According to r²SCAN, Al4RuRh2 (space group R3m, rhombohedral) has a mass density of 6.831 g/cc, an average nearest-neighbor distance of 2.550 angstrom, a lattice parameter a of 2.817 angstrom, a c-axis length of 44.02 angstrom and a mean Rh-site bond distance (CN = 12) of 2.699 angstrom.